Computed values

Ru2PtGa3 (P4/mmm), neutral Pt vacancy, 24-atom cell
functional: r2SCAN+D3(BJ)-ATM+SOC
N(E) within ~0.4 eV of EF: 0.482 states/eV per atom

monoclinic Ag2 Cu1 Sn1 (Pm, monoclinic)
functional: GGA-PBEsol
remark: doubtful
N(E) within ~0.4 eV of EF: 0.251 states/eV per atom

hexagonal Al4 Co2 Sc3 (P-6, hexagonal)
functional: AM05
N(E) within ~0.4 eV of EF: 0.619 states/eV per atom
spin polarization near EF: -7.62 %
maximum spin magnetic moment on a single atom: 0.445 Bohr magnetons

tetragonal Ba3 Mg2 Zn1 (P4/mmm, tetragonal), Cd_Zn, 1 in 4
functional: r²SCAN
N(E) within ~0.4 eV of EF: 0.886 states/eV per atom

NbRu4CuAl4 (Amm2), neutral Ru-on-Al antisite (next to 6 Al, 2 Cu and 6 Ru), 40-atom cell
functional: HSE06
N(E) within ~0.4 eV of EF: 0.226 states/eV per atom

tetragonal Ag1 Au2 In1 Sb2 (P-4m2, tetragonal), neutral V_In, 24-atom cell
functional: HSEsol
N(E) within ~0.4 eV of EF: 0.316 states/eV per atom

CuBi, In substituting for Bi (11-fold site) in a sheet, 1 in 16
functional: HSE06
N(E) within ~0.4 eV of EF: 0.260 states/eV per atom

hexagonal HfB₂, F_B, 1 in 16
functional: WC
N(E) within ~0.4 eV of EF: 0.184 states/eV per atom

tetragonal Mn1 P1 Pt5 (P4/mmm, tetragonal), Au_Pt (11-fold site), 1 in 20
functional: HSE06
N(E) within ~0.4 eV of EF: 0.268 states/eV per atom
spin polarization near EF: 12.76 %
maximum spin magnetic moment on a single atom: 4.475 Bohr magnetons

monoclinic Pd3 Se2 Te2 (Cm, monoclinic)
functional: HSE06+D3(BJ)
N(E) within ~0.4 eV of EF: 0.341 states/eV per atom

Sn3Si5C3Ge5 (Pm), Bi substituting for Ge (site 1 of 5), 1 in 10
functional: PBEsol+D3
N(E) within ~0.4 eV of EF: 0.153 states/eV per atom

monoclinic Co8 Fe1 Ni1 (Pm, monoclinic), Ag_Fe, 1 in 4
functional: GGA-PBEsol
N(E) within ~0.4 eV of EF: 1.038 states/eV per atom
spin polarization near EF: -46.03 %
net spin magnetisation per cell: 60.58 Bohr magnetons
maximum spin magnetic moment on a single atom: 2.453 Bohr magnetons

orthorhombic Cu1 Ni2 Ti1 (Pmmn, orthorhombic)
functional: GGA-PBEsol
N(E) within ~0.4 eV of EF: 0.561 states/eV per atom

orthorhombic Ni5 Si2 (Cccm, orthorhombic)
functional: r2SCAN-L
N(E) within ~0.4 eV of EF: 0.603 states/eV per atom

orthorhombic Au3 V1 (Pmmn, orthorhombic), Ta_V, 1 in 8
functional: r²SCAN
N(E) within ~0.4 eV of EF: 0.609 states/eV per atom
spin polarization near EF: 11.24 %
net spin magnetisation per cell: 2.381 Bohr magnetons
maximum spin magnetic moment on a single atom: 2.372 Bohr magnetons

tetragonal B2 Co9 Si4 (I-42m, tetragonal), neutral V_Co (12-fold site), 30-atom cell
functional: r2SCAN+rVV10
N(E) within ~0.4 eV of EF: 0.548 states/eV per atom
spin polarization near EF: -24.09 %
net spin magnetisation per cell: 11.08 Bohr magnetons
maximum spin magnetic moment on a single atom: 1.032 Bohr magnetons